## GeH(SiH3)(OH)-H + HO2⁻ reaction (Ge-H oxidation in water, cluster model of SiGe), 1 M etchant, +3 explicit H2O, multi-step oxidation
ωB97M-V/SMD//B3LYP-D4 results
remark: this method missed its lab check; no saddle was found, so a constrained structure stands in for it
Gibbs energy of activation Δ‡G for TS1 measured from the isolated reactants (formation of the Ge-O bond, 25 °C): 20.9 kJ mol⁻¹

## gas-phase dissociation Hf(EtCp)(NMe2) → Hf(NMe2) + EtCp
B2GP-PLYP-D3(BJ)//ωB97X-D3(BJ) results
remark: not checked against measurements
bond dissociation energy at 0 K: 4.23 eV